Simulation summary

Compound	Space group	Theory	Result
rhombohedral ZnPbRb2I6	R3	r²SCAN+rVV10	average volume per atom 45.2 Å³ per atom
monoclinic La2AgRbBr8	P2/m	r²SCAN+rVV10	heat of formation -1.83 eV/atom